First-principles data

| Crystal | Symmetry | Method | Result |
|---|---|---|---|
| CsEuBr3 | Pnma | r²SCAN+rVV10 | mean Bader charge (Cs) 0.86 e; mean Bader charge (Eu) 1.53 e; mean Bader charge (Br) -0.79 e |
| Ca2Ni3Ga5 | Ibam | DFT-r2SCAN | mean Bader charge (Ca) 1.36 e; mean Bader charge (Ni) -0.60 e; mean Bader charge (Ga) -0.18 e |
| Ra2OsH6 | Fm-3m | DFT-r2SCAN | mean Bader charge (Ra) 1.48 e; mean Bader charge (Os) 0.08 e; mean Bader charge (H) -0.51 e |
| RbCd2F5 | Immm | DFT-r2SCAN | mean Bader charge (Rb) 0.91 e; mean Bader charge (Cd) 1.50 e; mean Bader charge (F) -0.78 e |
| Sr6Bi3O2 | I4/mmm | r²SCAN+rVV10 | mean Bader charge (Sr) 1.41 e; mean Bader charge (Bi) -1.80 e; mean Bader charge (O) -1.53 e |
| CrAu14Sb | Amm2 | DFT-r2SCAN | mean Bader charge (Cr) 0.95 e; mean Bader charge (Au) -0.10 e; mean Bader charge (Sb) 0.43 e |
| CaAu4Zn2Ga | R-3m | DFT-r2SCAN | mean Bader charge (Ca) 1.46 e; mean Bader charge (Au) -0.77 e; mean Bader charge (Zn) 0.45 e; mean Bader charge (Ga) 0.71 e |
| SeI3 | C2/m | r²SCAN+rVV10 | mean Bader charge (Se) 0.03 e; mean Bader charge (I) -0.01 e |
| PbZrCl6 | C2/m | r²SCAN+rVV10 | mean Bader charge (Pb) 1.39 e; mean Bader charge (Zr) 2.45 e; mean Bader charge (Cl) -0.64 e |
| AgAu2Sn6 | C2/m | DFT-r2SCAN | mean Bader charge (Ag) 0.07 e; mean Bader charge (Au) -0.80 e; mean Bader charge (Sn) 0.25 e |
| RbGdCdS3 | Cmcm | r²SCAN+rVV10 | mean Bader charge (Rb) 0.84 e; mean Bader charge (Gd) 1.93 e; mean Bader charge (Cd) 0.76 e; mean Bader charge (S) -1.18 e |
| Ti3RhIr2 | P4/mmm | DFT-r2SCAN | mean Bader charge (Ti) 1.50 e; mean Bader charge (Rh) -1.38 e; mean Bader charge (Ir) -1.57 e |
| BaNi2P3 | Cmcm | DFT-r2SCAN | mean Bader charge (Ba) 1.41 e; mean Bader charge (Ni) 0.09 e; mean Bader charge (P) -0.53 e |
| Li6O(PO4)Cl | F-43m | DFT-r2SCAN | mean Bader charge (Li) 0.90 e; mean Bader charge (P) 3.86 e; mean Bader charge (O) -1.67 e; mean Bader charge (Cl) -0.91 e |
| Sn3SeS2 | C2/c | r²SCAN+rVV10 | mean Bader charge (Sn) 1.00 e; mean Bader charge (Se) -0.92 e; mean Bader charge (S) -1.05 e |
| Fe5Co3 | Immm | DFT-r2SCAN | mean Bader charge (Fe) 0.16 e; mean Bader charge (Co) -0.26 e |
| Y3RhPt2Sn3 | P-62m | DFT-r2SCAN | mean Bader charge (Y) 1.74 e; mean Bader charge (Rh) -1.23 e; mean Bader charge (Pt) -1.85 e; mean Bader charge (Sn) -0.10 e |
| LiBaBiSe3 | P21/m | r²SCAN+rVV10 | mean Bader charge (Li) 0.87 e; mean Bader charge (Ba) 1.46 e; mean Bader charge (Bi) 1.19 e; mean Bader charge (Se) -1.17 e |
| CeMn2SnO6 | R3 | r²SCAN+U | mean Bader charge (Ce) 2.39 e; mean Bader charge (Mn) 1.52 e; mean Bader charge (Sn) 2.55 e; mean Bader charge (O) -1.33 e |
| CuCl2·2H2O | Pmna | r²SCAN+U+rVV10 | mean Bader charge (Cu) 1.20 e; mean Bader charge (O) -1.23 e; mean Bader charge (H) 0.63 e; mean Bader charge (Cl) -0.64 e |
| Zr3PdPt2Zn2Al | Amm2 | DFT-r2SCAN | mean Bader charge (Zr) 1.73 e; mean Bader charge (Pd) -1.83 e; mean Bader charge (Pt) -2.32 e; mean Bader charge (Zn) -0.10 e; mean Bader charge (Al) 1.48 e |
| Ti2VRh9 | P4/mmm | DFT-r2SCAN | mean Bader charge (Ti) 1.56 e; mean Bader charge (V) 1.30 e; mean Bader charge (Rh) -0.49 e |
| Y3Zn9Si2 | Immm | DFT-r2SCAN | mean Bader charge (Y) 1.63 e; mean Bader charge (Zn) -0.37 e; mean Bader charge (Si) -0.77 e |
| Tb2Ru3Ge5 | Ibam | DFT-r2SCAN | mean Bader charge (Tb) 1.62 e; mean Bader charge (Ru) -0.73 e; mean Bader charge (Ge) -0.21 e |